Calculated properties

According to PET-OMat-S (machine-learned potential), TaWNb2Si4Sb4 in I4mm has a lowest Γ-point phonon frequency excluding acoustic modes (imaginary reported as negative) of 90.88 cm-1. According to PET-OMat-S (machine-learned potential), Al3As2BN2 in #35 has a lowest Γ-point phonon frequency excluding acoustic modes (imaginary reported as negative) of -138.3 cm-1. According to DFT-r2SCAN, Co4InNiSe8 in #216 has a lowest Γ-point phonon frequency excluding acoustic modes (imaginary reported as negative) of 93.68 cm-1. According to PET-OMat-S (machine-learned potential), MoAl8 in I4/mmm has a lowest Γ-point phonon frequency excluding acoustic modes (imaginary reported as negative) of 106.3 cm-1.